Computed values

Formula, Space group, System, Theory, Maximum PF/τ at 300 K [×10¹⁰ W/(m K² s)], Maximum PF/τ at 600 K [×10¹⁰ W/(m K² s)], Maximum PF/τ at 900 K [×10¹⁰ W/(m K² s)]
CdC2H3PO3·H2O, Pmn21, negative charge carriers (e⁻), HSE06 + spin-orbit coupling, 8.3, 23, 38